Computed values

Crystal & Case & Functional & Remark & Zero-point correction to the forward barrier (with hydrogen) [eV] & Zero-point correction to the forward barrier (with deuterium) [eV] & Zero-point correction to the reverse barrier (with hydrogen) [eV] & Zero-point correction to the reverse barrier (with deuterium) [eV] & Zero-point correction to the reaction energy (with hydrogen) [eV] & Zero-point correction to the reaction energy (with deuterium) [eV] \\
\hline
oxygen vacancy near the interface of nitridation-treated SiO2 on the polar surfaces of 4H-SiC & 2.3 Å into the amorphous SiO2 from interface 1, the Si face, (0001), of 4H-SiC against nitrided SiO2, total charge +1, reaction: Si-H-Si → Si-Si + H on a nearby anion & r²SCAN & one path at one site in one model; a higher saddle may be missing; the products have a lower arrangement; only H's modes are counted; not checked against measurements & -0.066 & -0.047 & -0.131 & -0.092 & 0.065 & 0.046 \\
N DB with two Si back bonds and one Al back bond near the Si3N4/Al0.25Ga0.75N interfaces on the polar faces & 1.2 Å into the amorphous Si3N4 from interface 1, the metal face, (0001), of Al0.25Ga0.75N against Si3N4, total charge 0, reaction: N-H → bare N + H on a nearby anion & r²SCAN & one path at one site in one model; only H's modes are counted; not checked against measurements & -0.150 & -0.106 & -0.156 & -0.111 & 0.007 & 0.005 \\
a Si dangling bond (backed by three Si) near the interface of HfSiO4 on Si(001) & 0.5 Å into the Si from interface 2, the lower (001) face of Si against HfSiO4, total charge 0, reaction: Si• + HF → Si-F + H & r²SCAN & one path at one site in one model; the released atom ends up bonded, not free; only H's modes are counted; not checked against measurements & -0.188 & -0.133 & -0.088 & -0.062 & -0.100 & -0.070 \\